{"compound": "ScSbSeTe2", "space_group": "No. 44", "method": "PBEsol", "ΔE_f [eV atom⁻¹]": -0.5}
{"compound": "Sc2ZnPb", "space_group": "P4/mmm", "method": "PBE", "ΔE_f [eV atom⁻¹]": -0.3}
{"compound": "In2Sb2Se3Te3", "space_group": "No. 8", "method": "SevenNet-0+D3(BJ) (machine-learned potential)", "ΔE_f [eV atom⁻¹]": -0.3}
{"compound": "NbMoCo6", "space_group": "No. 187", "method": "PBE", "ΔE_f [eV atom⁻¹]": -0.1}
{"compound": "Pd3Ni3GeSi2", "space_group": "No. 174", "method": "PBEsol", "ΔE_f [eV atom⁻¹]": -0.6}
{"compound": "MnCoPtNi", "space_group": "No. 47", "method": "PET-OMat-S (machine-learned potential)", "ΔE_f [eV atom⁻¹]": -0.2}
{"compound": "Cs2Pt3S2Se2", "space_group": "Fmm2", "method": "RPBE", "remark": "doubtful: it includes the strain energy of another functional's geometry", "ΔE_f [eV atom⁻¹]": -0.7}
{"compound": "Sn5Si3", "space_group": "No. 8", "method": "PBEsol", "ΔE_f [eV atom⁻¹]": 0.1}
{"compound": "SnSSe", "space_group": "No. 11", "method": "PET-OMat-S (machine-learned potential)", "remark": "doubtful: it includes the strain energy of another functional's geometry", "ΔE_f [eV atom⁻¹]": -0.3}
{"compound": "In4Al2P3Sb3", "space_group": "No. 8", "method": "PBE+D3", "remark": "doubtful: it includes the strain energy of another functional's geometry", "ΔE_f [eV atom⁻¹]": -0.2}
{"compound": "AgAuY2O4", "space_group": "No. 187", "method": "PBEsol", "ΔE_f [eV atom⁻¹]": -2.3}
{"compound": "Zr5CN4", "space_group": "C2/m", "method": "PBE", "ΔE_f [eV atom⁻¹]": -1.8}
{"compound": "InAlO3", "space_group": "No. 8", "method": "SevenNet-l3i5 (machine-learned potential)", "ΔE_f [eV atom⁻¹]": -2.2}
{"compound": "Ta2NbPSe10", "space_group": "No. 25", "method": "SevenNet-l3i5 (machine-learned potential)", "ΔE_f [eV atom⁻¹]": -0.3}
{"compound": "Cu3Al3N2F6", "space_group": "P-4m2", "method": "PBE", "ΔE_f [eV atom⁻¹]": -1.6}
{"compound": "InGaPSb", "space_group": "R3m", "method": "PBEsol", "ΔE_f [eV atom⁻¹]": -0.2}